First-principles data

formula, space group, functional, formation energy [eV per atom]
In2 O6 W1, #150, r2SCAN+rVV10, -2.10